First-principles data

crystal; system; method; remark; D(0 K) [eV]
the gas-phase dissociation Ti(OMe)4⁺ → Ti(OMe)3⁺ + OCH3; -; ωB97M-V//ωB97X-D3(BJ); not checked against measurements; 1.73
bond cleavage in gaseous WF3(NH2)⁻ yielding WF2(NH2)⁻ and a neutral F atom; -; ωB97M-V//ωB97X-D3(BJ); not checked against measurements; 5.92
gas-phase dissociation InMe(nPr)⁻ → InMe⁻ + nPr; -; ωB97M-V//ωB97X-D3(BJ); not checked against measurements; 2.07
reaction ZrCl⁻(g) → Zr(g) + Cl⁻(g); -; ωB97M-V//ωB97X-D3(BJ); "not checked against measurements; an atom's spin-orbit lowering may be too small"; 2.18
the gas-phase dissociation FeCp(OH)⁻ → FeCp + OH⁻; -; ωB97M-V//ωB97X-D3(BJ); "not checked against measurements; a ground state's spin is unsure"; 3.58
gas-phase dissociation PH2(NMe2)⁺ → PH(NMe2) + H⁺; -; ωB97M-V//ωB97X-D3(BJ); not checked against measurements; 8.75
F⁺ loss from the rearranged gas-phase CF2ICF2I⁺ ion to give CF2ICFI; parent molecule: tetrafluoro-1,2-diiodoethane; ωB97M-V//ωB97X-D3(BJ); not checked against measurements; 12.74
the gas-phase dissociation GeOCl2⁺ → GeCl2⁺ + O; -; ωB97M-V//ωB97X-D3(BJ); not checked against measurements; 2.98